At the HSE06 level, Fr4PtO4 (I4/m, tetragonal) shows a calculated bandgap energy of 0.0 eV.